Computed values

MgO4Pb3 in P4mm; rev-vdW-DF2; hole effective mass (harmonic mean over directions): 2.010 m_0
ordered GaAs0.75P0.25 in Cm, (001) in-plane biaxial strain of -2%; DFT (LDA); hole effective mass (harmonic mean over directions): 0.144 m_0; total energy per atom referenced to zero strain: 8.408 meV atom⁻¹; mean in-plane stress σ_∥ (positive = tensile): -3.203 GPa
alpha-Bi2O5Se; optB88-vdW; hole effective mass (harmonic mean over directions): 1.617 m_0
CdCu2Se4Ti in I-42m; DFT (PBEsol); hole effective mass (harmonic mean over directions): 1.574 m_0